1. V_Mo near the a-SiO2/1L-MoS2 interface, depth 3.1 Å in the MoS2 monolayer from interface 1, 6 S neighbours: HSE06+D3(BJ) (remark: one site in one model; a broken-symmetry spin state; this method missed its lab check) optical charge transition level from +1 to 0 with respect to the VBM of single-layer MoS2, positive upward 0.36 eV, structural relaxation energy after vertical charging, q = +1 to q = 0 0.28 eV, optical charge transition level from 0 to +1 with respect to the VBM of single-layer MoS2, positive upward -0.25 eV, structural relaxation energy after vertical charging, q = 0 to q = +1 0.33 eV, mass-weighted distortion ΔQ (+1/0) 8.4 amu^½ Å